Calculated properties

DFT (r2SCAN) predicts that an O atom (bonded to 1 Ga and 3 Zn; 3.17 Å from the defect) at an O vacancy (charge +2; the missing O was bonded to 2 Ga and 1 Zn; nearest metals Zn at 1.5 Å, Ga at 2.1 Å, Ga at 2.9 Å, Zn at 3.1 Å and Ga at 3.3 Å) in gallium zinc oxide (amorphous, 1 Ga per 1 Zn) (remark: not checked against measurements; a learned potential made the glass; includes a lasting rearrangement of the glass; without the cell's charged background, about 0.2 eV higher per unit of positive charge; with the core hole its sign may differ) has an initial-state O 1s binding-energy shift (relative to its element's mean in the defect-free film) of -0.13 eV and an initial-state O 1s binding-energy shift (relative to the same atom without the defect) of -0.01 eV.
HSE06 on r2SCAN geometries predicts that an H atom (of a hydroxyl; nearest O at 0.978 and 2.36 Å; its O has Ga at 1.98 Å (which has 4 O), In at 2.17 Å (6 O)) at interstitial H (charge -1; as a hydroxyl; nearest metals Ga at 2.4 Å, In at 2.5 Å, In at 2.8 Å, In at 3.0 Å and In at 3.6 Å) in In-Ga-Zn oxide (amorphous, 3:2:1 metal atomic ratio) (remark: such values missed their lab check, which had only other elements; a learned potential made the glass; it may ionize in a larger cell; metals trap two of the electrons, and in HSE06 such forms are almost never as stable as charge +1) has a quadrupole coupling C_Q of ²H of 0.264 MHz and a field-gradient asymmetry η of 0.08.
r2SCAN on r2SCAN+rVV10 geometries predicts that a C atom (in C4H10AlO; bonded to 3 H and C; one of 2 alike) of the adsorbed product of the step O-H* + AlMe2(OiPr) → O-AlMe(OiPr)* + CH4 on hydroxylated monoclinic ZrO2(001), with 7.5 bridging OH per nm² (coverage 0.93 per nm²) (remark: the product may have lower forms) has a Bader charge of C (ground state) of -0.04 e, a Bader charge of C (with the core hole, counting its charge) of -1.09 e, an adsorbate's gain of Bader electrons with the core hole (which overstates the charge transfer) of 0.11 and a range of the initial-state C 1s shifts over the like atoms (highest less lowest) of 0.19 eV.
B3LYP-D4/C-PCM with no outer waters gives [Fe(C2H3N3)2(H2O)4]2+ in water (octahedral, quintet, ligand bound by 2 ring N, protonated at ring N ×2; ligand, in any protonation state: 1,2,4-triazole) a O-H bond length of the most positive H of 0.971 Å, a zero-point energy of 581.8 kJ/mol and a coordination number of Fe of 6.
r2SCAN+rVV10 predicts that a loss peak (mostly the free O-H stretch of hydrogen-bonded OH2 bonded to Y) in the infrared difference spectrum (after less before, reacting groups only, field normal to the surface, 20 cm-1 line width) of the step Y-O-H* + HfCl4 → Y-O-HfCl3* + HCl (earlier: YCp3 binds at O-H and loses Cp as CpH, then H2O replaces the grafted group's Cp with OH, releasing CpH (twice)) on α-cristobalite SiO2(101) with 4.9 single silanols per nm² (1.6 nm² cell) (remark: such values missed their lab check in r2SCAN+rVV10; one OH had gained or lost an atom beforehand, which the equation doesn't show; noisy force constants; the product may have lower forms) has a harmonic wavenumber of 3803 cm-1.
HSE06-D3(BJ) predicts that the band of the rock of CH3 bonded to Si (mixed with the antisymmetric Si-C stretch of CH3 bonded to Si; the 2nd highest in wavenumber of 3 such; one mode per cell) at the reacting site after the step SiMe3(NMe2) → SiMe3* + NMe2* on bare MgO(100) (1.4 nm² cell) (remark: not checked against measurements; the product may have lower forms) has an infrared intensity (per cell, field normal to the surface) of 0.0 km/mol.
harmonic transition-state theory on RPBE//rev-vdW-DF2 gives the reaction Ni(acac)2* → Ni(acac)* + acac* on Al/Ni-terminated NiAl(110) precovered with 21.9 Ni per nm² (1.64 nm² cell, acac: acetylacetonate) (remark: the program warned about an electronic state; may include the slab's own magnetism; only an estimate, as no saddle converged; may be too fast, as any rise to the separated fragments isn't counted) a log10 of the forward rate constant in s⁻¹ (200 °C) of 10.2, a log10 of the forward rate constant in s⁻¹ (300 °C) of 11.0 and a log10 of the forward rate constant in s⁻¹ (400 °C) of 11.5.
one-shot HSE06 on r2SCAN+rVV10 orbitals and geometries predicts that an unsupported (001) nanosheet comprising 6 cationic layers of m-ZrO2 (P21/c) (2×1 cell with bare faces: 1 Ba substituted for Zr, 1 V_O, 54 Å² cell, dopant layer = 2nd cation layer from the surface) (remark: the same calculation in r2SCAN+rVV10 missed its lab check; includes a lasting rearrangement of the host; the doped film is only metastable with the dopants in the middle) has a segregation energy from the film's middle (negative if favorable) of -0.967 eV per Ba.
DD-r2SCAN + one-dimensional multiphonon theory with HSE06 coupling predicts that a P-for-O substitution (P_O) in monoclinic Ga2O3 (oxygen site having 3 gallium neighbours, mean distance 1.91 Å, excess of spin-up over spin-down worth 0 μB at charge +1 and 1 μB at charge 0, charge +1 relaxed to a metastable form) (remark: a lower electronic state was found; one charge is never the lowest (negative U); one vibration describes it poorly; from an extrapolated curve; other routes probably dominate; such values missed their lab check badly, and real capture can be far faster) has a direct multiphonon capture cross-section at 300 K (electron capture at charge +1) of 1.7e-17 cm².
rev-vdW-DF2 gives adsorbed Si2Cl6 on iPr-amd-precovered (1.3 nm⁻²) Co/Si-terminated CoSi(100) (1.56 nm² cell, iPr-amd: N,N'-diisopropylacetamidinate) a shortest bond from adsorbate Si to surface Co of 2.28 Å, a shortest bond from adsorbate Cl to surface Co of 2.24 Å, a longest Cl-Si bond length within the adsorbate of 2.37 Å and a Si-Si bond length within the adsorbate of 2.40 Å.
hybrid DFT (HSE06) gives an O vacancy near the interface of orthorhombic Hf0.5Zr0.5O2(100) on amorphous Al2O3 (4.6 Å into the orthorhombic Hf0.5Zr0.5O2 from interface 2, at a site bonded to 1 Hf + 2 Zr) (remark: one site in one model) a net spin moment (charge state -2) of 0.00 μB and a shortest distance across the vacancy, Hf-Zr (charge state -2) of 3.11 Å.
DFT (PBEsol) predicts that GaInSSe2 monolayer (α-In2Se3 type, Se-Ga-S-In-Se bottom to top) (reversed polarity (4-fold metal at top), cell clamped to the polar one (4-fold metal at bottom)) (remark: not checked against measurements) has a valence band maximum relative to the vacuum above of -5.348 eV and a conduction band minimum relative to the vacuum above of -3.927 eV.
G0W0@ωB97X-D3(BJ)//ωB97X-D3(BJ) gives gaseous [TaCl5]2 (name: tantalum pentachloride dimer) (remark: not checked against measurements) a binding energy of occupied level 13 (counted from the highest, with levels of like energy grouped) of 15.2 eV, a binding energy of occupied level 14 (counted from the highest, with levels of like energy grouped) of 15.6 eV, a binding energy of occupied level 15 (counted from the highest, with levels of like energy grouped) of 24.8 eV, a binding energy of occupied level 16 (counted from the highest, with levels of like energy grouped) of 25.3 eV, a binding energy of occupied level 17 (counted from the highest, with levels of like energy grouped) of 25.7 eV and a binding energy of occupied level 18 (counted from the highest, with levels of like energy grouped) of 26.3 eV.
DFT (PBEsol) predicts that the band of the bend of CH bonded to two C and Ru (mixed with the twist of CH2 bonded to two C; C-C stretch of CH bonded to two C and Ru; the 3rd highest in wavenumber of 6 such; 5 modes per cell) at the reacting site after the step Ru(EtCp)2 → C14H17Ru* + H* (Ru(EtCp)2 dissociates at a C-H bond of an ethyl's CH3) on iridium(111) carrying a quarter monolayer of oxygen in fcc hollows, (2×2) (in-plane cell area of 1.0 nm²) (remark: not checked against measurements; the product may have lower forms) has an infrared intensity (per cell, field normal to the surface) of 0.6 km/mol.
DFT (r2SCAN) predicts that Ru substituting for Al at the coincidence interface of Al3Sc(111) with Ru(0001) (most compressed Al site substituted, 0.87 nm² of interface per solute atom, supercell of 3:13 surface unit cells, rotated 16.1°, strain on Ru 2.7% and 2.7%) (remark: not checked against measurements; an idealized interface, with no sites tried inside the Ru) has a segregation energy from a substitutional site in bulk Al3Sc (negative if bound) of 0.63 eV.
transition-state theory with Eckart tunneling on ωB97M-V//ωB97X-D3(BJ) predicts that the gas-phase ligand exchange between Sn(N(CH3)2)4 and Si2H6 yielding Sn(N(CH3)2)3(SiH3) and SiH3N(CH3)2 (remark: not checked against measurements) has a log10 of the reaction probability per collision (100 °C, high-pressure limit) of -18.1, a log10 of the reaction probability per collision (200 °C, high-pressure limit) of -15.6, a log10 of the reaction probability per collision (300 °C, high-pressure limit) of -14.0 and a log10 of the reaction probability per collision (400 °C, high-pressure limit) of -12.8.
r2SCAN-D4//ωB97X-D3(BJ) gives the gas-phase dissociative electron attachment e⁻ + B(NH2)(NHtBu)2 → B(NH2)(NHtBu)⁻ + NHtBu (remark: not checked against measurements) a thermochemical threshold energy at 0 K of 4.58 eV.
r2SCAN+rVV10 gives a Ti-for-Hf substitution (Ti_Hf) in 1T-HfS2 a Bader charge of the Ti atom (defect charge 0) of 1.90 e and a Bader charge of the Ti atom (defect charge -1) of 1.75 e.
HSE06 on r2SCAN geometries gives an O atom (bonded to 3 Ga at 1.84 to 1.89 Å) (the lower in coupling of 2 such) in amorphous In-Ga oxide (In:Ga = 1:5) (defect-free, quenched sample 8) (remark: such values missed their lab check; a learned potential made the glass) a quadrupole coupling C_Q of ¹⁷O of 4.68 MHz.
PBEsol on r2SCAN geometries predicts that an interstitial Ti in OSG (SiCOH) (a quarter of bridging linkages CH2) (q = +3 e, Fermi level in mid-gap, arithmetic mean over the global-minimum sites of the cells) (remark: not checked against measurements; the glass is a bond-switching model) has a solution energy (against bulk Ti) of 5.97 eV and a solution energy (against a free Ti atom) of 0.14 eV.
r2SCAN+rVV10//rev-vdW-DF2 predicts that the reaction MoF6* → MoF5* + F* on Mo(110) precovered with 10.7 O per nm² (1.12 nm² cell) (remark: the same calculation in rev-vdW-DF2 missed its lab check on clean surfaces' barriers; the layer has a lower arrangement that the search missed; the layer rearranges into a higher form than its reference, and a lower one may exist; the clean surface's value is doubtful) has an energy of the transition state less that on the clean surface, both relative to the gas of 0.95 eV.
rev-vdW-DF2 gives an ordered monolayer of the phosphonic acid C8H19O3P (R-PO(OH)2 → RPO3H* + ½ H2, R = octyl) on clean Ta(110) (5.21 molecules/nm², 2 per cell) a mean number of bonds to the surface of 3 per molecule.
optB88-vdW on rev-vdW-DF2 geometries predicts that an ordered monolayer of the phosphonic acid C8H19O3P (R-PO(OH)2 → RPO3* + H2, R = octyl) on clean Rh(111) (3.22 molecules/nm², 1 per cell) (remark: not checked against measurements) has a reaction energy per molecule (from the uncoated surface and the gas, negative if favourable) of -1.71 eV.
ωB97M-V/SMD//B3LYP-D4 gives IM2 in aqueous F⁻ attack cleaving the Si–N bond of the silicon nitride model cluster Si(OH)3–NHSi(NH2)3 (3 further explicit waters, etchant at 1 mol/L, associative path; at this point: adduct) a Si-N Wiberg bond order (bond to the leaving group) of 0.35, an intrinsic atomic orbital charge on the central Si of 1.85 e, an intrinsic atomic orbital charge on the leaving N of -0.95 e and a Si-F Wiberg bond order (new bond) of 0.48.